Computed values

Crystal, Functional, Remark, Result
CsCl-type PrCd(100)/tetragonal PZT 50/50 (100) [perovskite (110)] interface, r2SCAN+rVV10 with HSE06 band edges, this method failed a lab check: a barrier's change between two metals on one substrate; 4f levels left out, p-type barrier height 2.95 eV
"gallium antimonide/In0.875Ga0.125As0.4375Sb0.5625, (001) orientation, at the in-plane lattice constant of GaSb", HSE06 + SOC, -, conduction band offset Ec(In0.875Ga0.125As0.4375Sb0.5625) − Ec(GaSb) -0.562 eV; valence band offset Ev(GaSb) − Ev(In0.875Ga0.125As0.4375Sb0.5625) 0.0553 eV; calculated Eg(GaSb) 0.589 eV; calculated Eg(In0.875Ga0.125As0.4375Sb0.5625) 0.0821 eV